DFT results

* Hf7ZrO16 (P1): r²SCAN (remark: signs depend on the cell's orientation) Pockels coefficient (r31) -4.87 pm/V, Pockels coefficient (r32) 4.77 pm/V, Pockels coefficient (r61) -3.16 pm/V, Pockels coefficient (r62) 3.09 pm/V, Pockels coefficient (r12) -2.44 pm/V, Pockels coefficient (r21) 2.19 pm/V
* Ba3Nb6Si4O26 (P-62m, No. 189), electrons as charge carriers: r2SCAN+SOC Seebeck coefficient at 600 K (doping 1e+18 per cm³) -678 μV/K, Seebeck coefficient at 600 K (doping 1e+19 per cm³) -479 μV/K, Seebeck coefficient at 600 K (doping 1e+20 per cm³) -280 μV/K, Seebeck coefficient at 600 K (doping 1e+21 per cm³) -80 μV/K
* CrSnO(BO3) (Pnma, No. 62), T = 600 K: r2SCAN+U cubic forces at classical thermal displacements percent of harmonic 19, four phonon percent of heat carrying phonons scattering 8, tunnelling percent of conductivity 10
* Sr2Mg2P3 (C2/m, No. 12): r²SCAN volume 24.1 Å³/atom
* Ba3MgGe2 (Ibam): HSE06+SOC undoped Seebeck coefficient with scattering by density of states (300 K) -640 μV/K, undoped Seebeck coefficient with scattering by density of states (600 K) -383 μV/K, undoped Seebeck coefficient with scattering by density of states (900 K) -260 μV/K
* TaTeO5 (P1, No. 1): r²SCAN powder d 12.1 pm/V, largest d with pump and harmonic polarised alike 22.8 pm/V, Miller ratio 0.170 pm/V
* TiSn7O16 (Immm, No. 71), electrons as charge carriers: r2SCAN+SOC Seebeck coefficient at 900 K (doping 1e+18 per cm³) -508 μV/K, Seebeck coefficient at 900 K (doping 1e+19 per cm³) -315 μV/K, Seebeck coefficient at 900 K (doping 1e+20 per cm³) -157 μV/K, Seebeck coefficient at 900 K (doping 1e+21 per cm³) -64 μV/K
* LiBr·H2O (Cmcm, No. 63), hole transport: r2SCAN+SOC Seebeck coefficient at 900 K (doping 1e+18 per cm³) 848 μV/K, Seebeck coefficient at 900 K (doping 1e+19 per cm³) 650 μV/K, Seebeck coefficient at 900 K (doping 1e+20 per cm³) 452 μV/K, Seebeck coefficient at 900 K (doping 1e+21 per cm³) 256 μV/K